DFT results

gaseous Zn(NiPr2)⁻, singlet, anion of: (diisopropylamido)zinc by ωB97X-D3(BJ) -> zero-point energy correction 5.230 eV
amorphous mixed oxide of indium, gallium and zinc in the atomic proportions 3:1:1, O atom (bonded to 3 In at 2.06 to 2.15 Å) (the higher in coupling of 2 such), no defects, quench #1 by HSE06 on r2SCAN geometries (remark: such values missed their lab check; a learned potential made the glass) -> ¹⁷O quadrupole coupling constant (C_Q) 4.41 MHz
amorphous ternary oxide containing gallium and zinc in a mole ratio of 1 to 5, Zn atom (bonded to 4 O; 2.58 Å from the defect) at interstitial H (charge -1; as a hydroxyl; nearest metals Zn at 2.4 Å, Zn at 2.4 Å, Zn at 2.6 Å, Zn at 2.6 Å and Zn at 2.7 Å) by LAK on r2SCAN geometries (remark: such values missed their lab check; a learned potential made the glass; metals trap two of the electrons, and in HSE06 such forms are almost never as stable as charge +1; includes a lasting rearrangement of the glass) -> ⁶⁷Zn quadrupolar coupling constant C_Q 23.7 MHz
Si, Si-Bi pair (Siᵢ–Bi(Si)), charge -1, Cs symmetry, atom: the defect's Si, with 4 Si and 1 Bi as neighbours by r²SCAN (remark: further local modes may be missing) -> on-site force constant along the stiffest axis (all other atoms fixed) 15.3 eV/Å², on-site IFC (intermediate axis, other atoms fixed) 10.5 eV/Å², on-site force constant along the softest direction (all other atoms fixed) 7.70 eV/Å²
N dangling bond (backed by two Al and one Ga) with added H near the interface of SiO2 on the polar faces of Al0.25Ga0.75N, 1.0 Å from the SiO₂/N-face Al₀.₂₅Ga₀.₇₅N(0001̄) interface (interface 2), on the Al₀.₂₅Ga₀.₇₅N side by r²SCAN (remark: one site in one model; shallow levels aren't counted; a lower structure may be missing) -> stable charge state q for EF anywhere in the Al₀.₂₅Ga₀.₇₅N band gap 0.00 e
amorphous ternary oxide containing gallium and zinc in a mole ratio of 2 to 1, Ga atom (neighbours O at 1.82, 1.83, 1.84 and 1.90 Å; nearest metal Ga at 3.05 Å; 4.78 Å from the defect) at an O vacancy holding one H (charge 0; as H on metal; the missing O was bonded to 3 Ga; nearest metals Ga at 1.6 Å, Ga at 1.9 Å, Ga at 2.1 Å, Ga at 3.6 Å and Ga at 3.6 Å) by LAK on r2SCAN geometries (remark: a learned potential made the glass; this form is never the stable one in HSE06) -> s-like net spin within the atom's PAW radius 0.003 electrons, p-projected spin density integrated over the atomic PAW sphere 0.002 electrons, d-orbital spin population in the atom's PAW sphere 0.001 electrons
AlN(0001) with NH₂ on three of every four top Al atoms and NH₃ on the fourth, with adsorbed SiHCl₃, 1.00 intact molecules per nm² by rev-vdW-DF2//r2SCAN+rVV10 (remark: not checked against measurements; the slab has an unscreened polarization field) -> ΔE_ads (negative means binding) -0.34 eV
gaseous Mg(tBu)Cl, name: (tert-butyl)chloromagnesium by ωB97M-V without VV10//ωB97X-D3(BJ) -> dipole moment 2.17 D
Ba2HfO4 (I4/mmm) by LDA (remark: this method missed its lab check) -> calculated VBM–CBM gap 3.29 eV
chd ligand (1,3-cyclohexadiene) bound to the Ru(101̄1) surface, chd: 1,3-cyclohexadiene by optB88-vdW//rev-vdW-DF2 (remark: the same calculation in rev-vdW-DF2 missed its lab check; some starts fell apart, so it may be short-lived) -> binding energy to the surface (negative if bound) -2.50 eV, formation energy relative to CH₄(g) and H₂(g) 4.01 eV
α-cristobalite SiO₂(101) at a hydroxyl coverage of 4.9 nm⁻² (one OH per silanol Si), reaction O-H* + SiH3(NMe2) → O-SiH3* + HNMe2 (first ligand exchange), simulation box cross-sectional area: 1.63 nm2 by HSE06-D3(BJ)//r2SCAN+rVV10 -> calculated thin-slab band gap with surface states for the starting surface 7.75 eV, E_HOMO (slab, vs. vacuum, before reaction) -9.19 eV, lowest unoccupied energy level of the starting slab with respect to vacuum -1.44 eV, calculated thin-slab band gap including surface states at the transition state 6.74 eV, calculated thin-slab band gap including surface states after the reaction and removal of any gaseous product 7.57 eV, E_HOMO − E_vac of the slab after the reaction step with any gaseous product removed -8.87 eV
a-Al₂O₃ (7.2 OH/nm²), MoCl5 adsorbed on a full inhibitor layer of CF3C2H4SH (bound by CF3C2H4SH + OH* → C3H4SF3* + H2O; 2.7 per nm²), less one molecule per cell,, 1.11 nm² of surface per supercell by HSE06-D3(BJ)//r2SCAN+rVV10 (remark: not checked against measurements; one patch of a glass that a learned potential made; the slab has a lower form) -> molecular adsorption energy (negative if bound) -2.03 eV